DFT-HSE06 predicts that C on O's site next to a vacancy of O in HfO2 (space group Pca21) (charge +3, spin 1/2, on the O site with 3 Hf at a mean 2.10 Å and the O site with 4 Hf at a mean 2.18 Å, about C1 symmetry, nucleus: Hf with 6 O at 2.02 to 2.18 Å, 2.99 Å from the atom with the most spin) (remark: the electron may be partly the host's own; the isotropic part lacks core polarization) has an isotropic ¹⁷⁷Hf hyperfine coupling a of 11.8 MHz and an axial ¹⁷⁷Hf hyperfine coupling b (A∥ = a + 2b) of 2.58 MHz.

PBEsol on HSE06 geometries predicts that Ba on Zr's site in monoclinic ZrO2 (space group P21/c) (charge -1, spin 1/2, about C1 symmetry, nucleus: Zr with 7 O at 2.01 to 2.74 Å, 2.74 Å from the atom with the most spin) (remark: this charge is never the stable one) has a quadrupole coupling eQVzz/h of ⁹¹Zr of 29.8 MHz and a net spin on the atom (in its Voronoi cell) of -0.007 electrons.

HSE06 (relaxed in HSE06) gives interstitial F in amorphous In-Ga-Zn oxide (In:Ga:Zn = 1:2:1) (mean over sites) (remark: a learned potential made the glass; not checked against measurements; a lower hop is often missed; one hop doesn't show how mobile it is) a lowest single-hop barrier (charge -1, F moves to another place) of 0.92 eV.

DFT-r2SCAN gives an added Fe atom in a-Al2O3 (charge state +2, averaged over the lowest-energy site in each cell) (remark: this method missed its lab check; a learned potential made the glass) a distance from Fe to its nearest atom of 1.91 Å.